Simulation summary

## reaction Ni(iPr-amd)2(g) + 3 Al(C2H5)3(g) → NiAl(s) + 2 Al(iPr-amd)(C2H5)2(g) + 5 C2H4(g) + 5/2 H2(g), iPr-amd: N,N'-diisopropylacetamidinate
ωB97M-V with measured sublimation enthalpies and rev-vdW-DF2's formation energy of the solid results
remark: this method missed its lab check
298 K reaction enthalpy: -1.82 eV

## S-on-O substitution near the interface between an amorphous HfO2 overlayer and a WS2 monolayer, 1.3 Å into the amorphous HfO2 from interface 1, at a site bonded to 3 Hf
TASK results
remark: one site in one model; includes a wider rearrangement of the stack; the same calculation in HSE06 missed its lab check
effective correlation energy U for defect charge q = +1: -0.50 eV

## GaN (gallium(III) nitride), In(Ga)–Ga(i), in its lowest form at each charge
DFT (r2SCAN) results
remark: not checked against measurements
ΔV_rel (q = +3, EF = EV): 23.3 Å³
charge-state +3 relaxation volume, Fermi level pinned to the conduction band edge: 40.4 Å³
linear strain dependence of the formation energy under in-plane biaxial tension on (001), defect charge +3, Fermi level pinned at the valence band edge: -537 meV/%
strain derivative of the defect formation energy for uniaxial stress along [100] (tensile strain positive), charge state +3, EF at the VBM, minimum over defect orientations: -196 meV/%
formation energy change per unit tensile strain under [100] uniaxial stress, highest value over orientations, q = +3, EF at the valence band maximum: -174 meV/%

## (110) MgF2, ligand transfer F* + SOCl2 → Cl* + SOFCl, which hands Cl to a top Mg atom (originally bonded to 5 F), 1.58 nm² cell
rev-vdW-DF2//r2SCAN+rVV10 results
remark: not checked against measurements; the product has a lower form
reaction energy at infinite separation of both reactants and products: 1.19 eV
product desorption energy: 1.07 eV

## adatom of vanadium on free-standing monolayer 2H-WS2
dielectric-dependent range-separated hybrid r2SCAN results
remark: such values missed their lab check
charge-state transition level (+/0) referenced to the VBM: 1.61 eV
charge-state transition level (+/0) under the CBM: 1.32 eV
vacuum-aligned ε(+1/0): -4.82 eV
charge-state transition level (0/−) referenced to the VBM: 3.03 eV
charge-state transition level (0/−) under the CBM: -0.10 eV
vacuum-aligned ε(0/-1): -3.40 eV

## Al3Ru2 in I4/mmm, no. 139
PBEsol + non-self-consistent spin-orbit coupling on rescaled r2SCAN geometries results
remark: not checked against measurements
bulk ballistic conductance per unit area along [1-1-1] at 300 K: 0.318 ×10¹⁵ S/m²

## amorphous InGaZnO_x (In/Ga/Zn molar ratio 2/1/3), O atom (bonded to 1 In and 2 Zn; 3.73 Å from the defect) at interstitial H (charge -1; as a hydroxyl; nearest metals Zn at 2.4 Å, Zn at 2.5 Å, Ga at 2.5 Å, In at 2.8 Å and Ga at 3.0 Å)
DFT (r2SCAN) results
remark: such values missed their lab check; a learned potential made the glass; metals trap two of the electrons, and in HSE06 such forms are almost never as stable as charge +1; includes a lasting rearrangement of the glass
NQCC C_Q for ¹⁷O: 5.29 MHz
quadrupolar asymmetry parameter ηQ: 0.21

## reaction in which HF2⁻ cleaves the Ti–N bond of Ti(OH)3-NHTi(OH)3, a model fragment of an oxidised titanium nitride surface, in an aqueous medium, 3 further explicit waters, etchant at 1 mol/L, a path on which the metal first binds the new group
ωB97M-V/C-PCM//B3LYP-D4 results
remark: this method missed its lab check; includes the metal's uptake of water; the metal may hold too few waters; forms with a further bridge, which can be much lower, were left out
free energy of the pre-reaction complex with respect to the isolated reactants at 25 °C: -37.6 kJ/mol
ΔG_TS1 relative to the sum of the isolated reactants (Ti–F bond making, T = 25 °C): -36.1 kJ/mol
Gibbs free energy at 25 °C of intermediate Int1 (after the metal binds a new ligand other than water, before bond cleavage) referenced to the infinitely separated reactants: -68.3 kJ/mol
ΔG‡(TS2) with respect to the separated reactants for Ti–F bond formation at 25 °C: -53.2 kJ/mol
Gibbs free energy change from the isolated reactants to transition state 3 (titanium–nitrogen bond scission) at 25 °C: -80.4 kJ/mol

## gas-phase dissociative electron attachment e⁻ + TaO(OH)(OtBu)2 → Ta(OH)(OtBu)2 + O⁻
PBE0-D3(BJ)//ωB97X-D3(BJ) results
remark: not checked against measurements
thermochemical threshold at 0 K: 6.57 eV

## N on Si's site near the interface of pseudomorphic Si0.75Ge0.25 on Si(001), 2.4 Å into the Si from interface 1, at a site bonded to 4 Si
hybrid DFT (HSE06) results
remark: one site in one model
integrated spin density in charge state +1: 0.00 Bohr magnetons
minimum bond length at the N atom (N–Si bond), charge state +1: 2.005 Å
intrinsic atomic orbital (IAO) partial charge of N in charge state +1: -0.79 e

## Ni2Al3 in P-3m1, interstitial N next to a vacancy of Al, vacancy on the 2d Al site
DFT (PBEsol) results
remark: not checked against measurements; a lower pair with a displaced host atom isn't counted; only metastable, as the same atoms are lower as a pair
relative formation energy of N (most stable site = 0) under extreme Ni-rich conditions, at which a native defect forms at no energy cost: 2.23 eV
relative formation energy of N (most stable site = 0) under extreme Al-rich conditions, at which a native defect forms at no energy cost: 3.66 eV
relative formation energy of N (most stable site = 0) at chemical potentials midway between the two limits: 2.90 eV

## extra Tl atom in porous OSG (SiCOH) with CH3:Si = 2:3, mean over cells' lowest sites
PBEsol on r2SCAN geometries results
remark: not checked against measurements; the glass is a bond-switching model; inside a band
charge-state transition level (2+/+) referenced to the VBM: -1.32 eV

## gaseous SeH(OSiMe3), name: hydrido(trimethylsiloxo)selenium
ωB97M-V//ωB97X-D3(BJ) results
Se 4p contribution to the orbital occupied by the extra electron at the optimized anion geometry: 46 %
O 2p contribution to the orbital occupied by the extra electron at the optimized anion geometry: 45 %
root-mean-square orbital radius r_rms of the excess electron (relaxed anion): 2.0 Å

## hydroxyl-covered (0001) face of alpha-Al2O3 bearing 15.3 bridged OH groups per square nanometre, C atom (in a molecule with no bond to the surface; bonded to 3 H and Si; one of 3 alike) of intact adsorbed trimethyl(pyrrolidino)silane, coverage 0.73 per nm²
r2SCAN ΔSCF on r2SCAN+rVV10 geometries results
remark: not checked against measurements
core-level C 1s binding-energy shift (relative to C bonded to 3 H and Si in gaseous SiMe3(NC4H8)): -0.79 eV
initial-state part of the C 1s shift (relative to C bonded to 3 H and Si in gaseous SiMe3(NC4H8)): 0.02 eV
final-state (screening) part of the C 1s shift (relative to C bonded to 3 H and Si in gaseous SiMe3(NC4H8)): -0.81 eV

## tetragonal SrTiO3 in I4/mcm, Ni on Ti's site, charge -1, spin 1/2, about C1 symmetry, nucleus: O with 1 Ni at 1.92 Å, 1 Ti at 1.92 Å and 4 Sr at 2.66 to 2.79 Å, 1.92 Å from the atom with the most spin
r2SCAN on HSE06 geometries results
remark: some of the distortion may be the host's own
electric quadrupole interaction constant eQV_zz/h of O-17: -5.06 MHz
spin-up minus spin-down electron count in the atom's Voronoi cell: -0.018 electrons

## LaAl2 in Fd-3m, no. 227, O(i)–V(La)
r2SCAN + defect scattering theory results
remark: not checked against measurements
specific residual resistivity (dilute limit): 45.3 μΩ cm per at.%